| Formula | Symmetry | Functional | Remark | Net moment [μB per atom] |
|---|---|---|---|---|
| chalcopyrite magnesium silicon diphosphide | - | r²SCAN | - | 0.0 |
| Ba3CoO5 | I4/mcm | HSE06 | the magnetic order is undecided | 0.0 |